1. amorphous InGaZnO4 of low density (5.24 g/cm³), 9 O atoms (those within 4 Å of the defect) at interstitial H (charge -1; as H on metal; nearest metals Zn at 1.6 Å, In at 2.0 Å, Ga at 2.9 Å, Ga at 3.1 Å and In at 3.3 Å): r2SCAN (remark: not checked against measurements; a learned potential made the glass; usually not the lowest form at this charge; without the cell's charged background, about 0.2 eV higher per unit of positive charge) mean initial-state ΔEB(O 1s) relative to the same atoms with no defect -0.27 eV